Simulation summary

1. TlLaSe$_{2}$ in R$\bar{3}$m, no. 166: r2SCAN+rVV10 hole mass in the heaviest direction 0.48 mₑ, holes' distance to the next band at their edge 1.06 eV, electrons' least distance to the next band, among the states near their edge 0.27 eV, holes' least distance to the next band, among the states near their edge 0.97 eV, distance from the electrons' edge to the other spin's 0.00 eV, distance from the holes' edge to the other spin's 0.00 eV
2. HgVO$_{3}$ in P$\bar{1}$, no. 2: r2SCAN+rVV10 (remark: or more) hole mass in the heaviest direction 50 mₑ
3. TaSbO$_{4}$ in Pna2$_{1}$, no. 33: r2SCAN hole mass in the heaviest direction 4.31 mₑ, holes' distance to the next band at their edge 0.28 eV, electrons' least distance to the next band, among the states near their edge 0.00 eV, holes' least distance to the next band, among the states near their edge 0.00 eV, distance from the electrons' edge to the other spin's 0.00 eV, distance from the holes' edge to the other spin's 0.00 eV
4. SrZrN2 in R-3m: r2SCAN+rVV10 hole mass in the heaviest direction 1.08 mₑ, holes' distance to the next band at their edge 0.00 eV, electrons' least distance to the next band, among the states near their edge 4.32 eV, holes' least distance to the next band, among the states near their edge 0.00 eV, limited density-of-states mass of the electrons 0.77 mₑ
5. Sc$_{2}$Pt$_{2}$SnTe in P$\bar{4}$m2, no. 115: r2SCAN hole mass in the heaviest direction 0.50 mₑ, holes' distance to the next band at their edge 0.00 eV, electrons' least distance to the next band, among the states near their edge 0.05 eV, holes' least distance to the next band, among the states near their edge 0.00 eV, mean mass of the heavier carrier in r2SCAN 0.80 mₑ, contrast between the electrons' and the holes' directions in r2SCAN 8.5
6. Zn$_{2}$GeSiAs$_{4}$ in I$\bar{4}$, no. 82: r2SCAN+rVV10 hole mass in the heaviest direction 0.37 mₑ, holes' distance to the next band at their edge 0.08 eV, electrons' least distance to the next band, among the states near their edge 0.56 eV, holes' least distance to the next band, among the states near their edge 0.01 eV, mean mass of the heavier carrier 0.35 mₑ
7. CdNiBr$_{4}$ in R$\bar{3}$m, no. 166: r2SCAN+rVV10 (remark: or more) hole mass in the heaviest direction 50 mₑ
8. γ-CsSnBr$_{3}$: r2SCAN+rVV10 hole mass in the heaviest direction 0.12 mₑ, holes' distance to the next band at their edge 1.03 eV, electrons' least distance to the next band, among the states near their edge 0.01 eV, holes' least distance to the next band, among the states near their edge 0.91 eV, distance from the electrons' edge to the other spin's 0.00 eV, distance from the holes' edge to the other spin's 0.00 eV
9. ordered Mg$_{0.5}$Hg$_{0.5}$O in R$\bar{3}$m, no. 166: r2SCAN+rVV10 hole mass in the heaviest direction 2.78 mₑ, holes' distance to the next band at their edge 0.00 eV, electrons' least distance to the next band, among the states near their edge 2.86 eV, holes' least distance to the next band, among the states near their edge 0.00 eV, distance from the electrons' edge to the other spin's 0.00 eV, distance from the holes' edge to the other spin's 0.00 eV
10. spinel Mg$_{2}$GeO$_{4}$: r2SCAN hole mass in the heaviest direction 2.53 mₑ, holes' distance to the next band at their edge 0.00 eV, electrons' least distance to the next band, among the states near their edge 1.45 eV, holes' least distance to the next band, among the states near their edge 0.00 eV
11. K$_{3}$Cu$_{3}$Bi$_{2}$ in R$\bar{3}$m, no. 166: r2SCAN+rVV10 hole mass in the heaviest direction 1.26 mₑ, holes' distance to the next band at their edge 0.34 eV, electrons' least distance to the next band, among the states near their edge 0.73 eV, holes' least distance to the next band, among the states near their edge 0.00 eV, mean mass of the heavier carrier 0.79 mₑ, contrast between the electrons' and the holes' directions 24.5
12. TlI-type SnS: r2SCAN hole mass in the heaviest direction 0.60 mₑ, holes' distance to the next band at their edge 1.60 eV, electrons' least distance to the next band, among the states near their edge 2.61 eV, holes' least distance to the next band, among the states near their edge 1.28 eV, mean hole mass within the layers in r2SCAN 0.09 mₑ [expt.: SnS (orthorhombic, Pnma): hole mass = 0.95 m_e (density-of-states)]
13. RbNbB$_{2}$O$_{6}$ in Pmn2$_{1}$, no. 31: r2SCAN hole mass in the heaviest direction 3.24 mₑ, holes' distance to the next band at their edge 0.02 eV, electrons' least distance to the next band, among the states near their edge 0.23 eV, holes' least distance to the next band, among the states near their edge 0.00 eV, distance from the electrons' edge to the other spin's 0.00 eV, distance from the holes' edge to the other spin's 0.00 eV
14. BaCd2As2 in P63/mmc: r2SCAN+rVV10 hole mass in the heaviest direction 0.90 mₑ, holes' distance to the next band at their edge 0.44 eV, electrons' least distance to the next band, among the states near their edge 0.02 eV, holes' least distance to the next band, among the states near their edge 0.35 eV, mean mass of the heavier carrier 0.16 mₑ, contrast between the electrons' and the holes' directions 13.4
15. LiSr$_{2}$CuAs$_{2}$ in P$\bar{6}$m2, no. 187: r2SCAN+rVV10 hole mass in the heaviest direction 1.22 mₑ, holes' distance to the next band at their edge 0.00 eV, limited density-of-states mass of the electrons 1.66 mₑ
16. HgSn$_{2}$S$_{5}$ in P2$_{1}$/m, no. 11: r2SCAN+rVV10 (remark: or more) hole mass in the heaviest direction 50 mₑ
17. Li$_{3}$AuS$_{2}$ in P4$_{2}$/mcm, no. 132: r2SCAN+rVV10 hole mass in the heaviest direction 1.27 mₑ, holes' distance to the next band at their edge 0.65 eV, electrons' least distance to the next band, among the states near their edge 0.00 eV, holes' least distance to the next band, among the states near their edge 0.58 eV
18. Sr6Si2NH in C2/m: r2SCAN hole mass in the heaviest direction 0.97 mₑ, holes' distance to the next band at their edge 0.12 eV, electrons' least distance to the next band, among the states near their edge 0.01 eV, holes' least distance to the next band, among the states near their edge 0.04 eV, mean mass of the heavier carrier 0.41 mₑ
19. Ga$_{2}$SiO$_{5}$ in Pnma, no. 62: r2SCAN hole mass in the heaviest direction 10.04 mₑ, holes' distance to the next band at their edge 0.12 eV, electrons' least distance to the next band, among the states near their edge 2.43 eV, holes' least distance to the next band, among the states near their edge 0.00 eV, distance from the electrons' edge to the other spin's 0.00 eV, distance from the holes' edge to the other spin's 0.00 eV
20. trigonal In2GaPS2 in P3m1: r2SCAN+rVV10 hole mass in the heaviest direction 2.16 mₑ, holes' distance to the next band at their edge 0.79 eV, electrons' least distance to the next band, among the states near their edge 1.10 eV, holes' least distance to the next band, among the states near their edge 0.69 eV, mean mass of the heavier carrier 0.36 mₑ
21. Cd$_{2}$P$_{2}$Se$_{6}$ in P$\bar{3}$1m, no. 162: r2SCAN hole mass in the heaviest direction 1.46 mₑ, holes' distance to the next band at their edge 0.70 eV, electrons' least distance to the next band, among the states near their edge 0.88 eV, holes' least distance to the next band, among the states near their edge 0.45 eV, mean hole mass within the layers in r2SCAN 0.52 mₑ
22. LiSrAs in Pnma, no. 62: r2SCAN+rVV10 hole mass in the heaviest direction 0.97 mₑ, holes' distance to the next band at their edge 0.11 eV, electrons' least distance to the next band, among the states near their edge 0.39 eV, holes' least distance to the next band, among the states near their edge 0.05 eV, mean mass of the heavier carrier 0.49 mₑ
23. Na2Pb2O3 in I213: r2SCAN hole mass in the heaviest direction 0.23 mₑ, holes' distance to the next band at their edge 2.10 eV, electrons' least distance to the next band, among the states near their edge 0.59 eV, holes' least distance to the next band, among the states near their edge 1.91 eV, mean mass of the heavier carrier 0.39 mₑ
24. CuHgSi$_{3}$As$_{5}$ in P1, no. 1: r2SCAN hole mass in the heaviest direction 1.67 mₑ, holes' distance to the next band at their edge 0.22 eV, electrons' least distance to the next band, among the states near their edge 1.06 eV, holes' least distance to the next band, among the states near their edge 0.15 eV, mean mass of the heavier carrier 0.28 mₑ
25. In$_{3}$PTe$_{2}$ in R3m, no. 160: r2SCAN hole mass in the heaviest direction 1.60 mₑ, density-of-states mass of the holes 1.35 mₑ, holes' distance to the next band at their edge 0.60 eV, holes' least distance to the next band, among the states near their edge 0.46 eV, mean mass of the heavier carrier 0.41 mₑ
26. Mg2InTe2I3 in P3m1: r2SCAN+rVV10 (remark: or more) hole mass in the heaviest direction 50 mₑ
27. LiPSe$_{2}$ in Pc, no. 7: r2SCAN hole mass in the heaviest direction 15.69 mₑ, holes' distance to the next band at their edge 0.27 eV, electrons' least distance to the next band, among the states near their edge 0.04 eV, holes' least distance to the next band, among the states near their edge 0.19 eV, mean mass of the heavier carrier 0.73 mₑ
28. CsLiMnS$_{2}$ in I$\bar{4}$m2, no. 119: r2SCAN hole mass in the heaviest direction 1.44 mₑ, holes' distance to the next band at their edge 0.68 eV, electrons' least distance to the next band, among the states near their edge 0.00 eV, holes' least distance to the next band, among the states near their edge 0.55 eV
29. Nowotny–Juza LiZnN: r2SCAN hole mass in the heaviest direction 0.872 mₑ, holes' distance to the next band at their edge 0.00 eV
30. MgZn$_{2}$N$_{2}$ in P$\bar{3}$m1, no. 164: r2SCAN hole mass in the heaviest direction 2.98 mₑ, holes' distance to the next band at their edge 0.00 eV, electrons' least distance to the next band, among the states near their edge 3.01 eV, holes' least distance to the next band, among the states near their edge 0.00 eV, distance from the electrons' edge to the other spin's 0.00 eV, distance from the holes' edge to the other spin's 0.00 eV
31. K$_{2}$TeI$_{6}$ in P2$_{1}$/c, no. 14: r2SCAN+rVV10 hole mass in the heaviest direction 2.83 mₑ, holes' distance to the next band at their edge 0.19 eV, electrons' least distance to the next band, among the states near their edge 0.00 eV, holes' least distance to the next band, among the states near their edge 0.00 eV, distance from the electrons' edge to the other spin's 0.00 eV, distance from the holes' edge to the other spin's 0.00 eV
32. MgSb$_{2}$O$_{4}$ in P2$_{1}$/c, no. 14: r2SCAN hole mass in the heaviest direction 4.87 mₑ, holes' distance to the next band at their edge 0.25 eV, electrons' least distance to the next band, among the states near their edge 0.65 eV, holes' least distance to the next band, among the states near their edge 0.09 eV